Calculated properties

Compound  Space group  Method  Remark  Formation energy referenced to the P1 phases of HgGa2Te2Se2 and HgAl2Te2Se2 [meV/atom]
HgAlGaTe2Se2  P1  SCAN  doubtful: it includes the strain energy of another functional's geometry  2.671